First-principles data

At the HSE06@PBE level, a two-dimensional crystal of Al1 Ga1 In4 S6 shows a theoretical Eg^dir of 3.108 eV.
At the HSE06@PBE level, CsCdF2I in Pmmm shows a theoretical Eg^dir of 3.207 eV.